We ran r2SCAN on Mn1 Rh1 [Pm3̄m] and found that its energy to give off solid Mn is 0.81 eV per Mn atom.

When LaMnRhSi2 [I-4m2] is calculated with r2SCAN, the energy to give off solid Mn is 0.43 eV per Mn atom.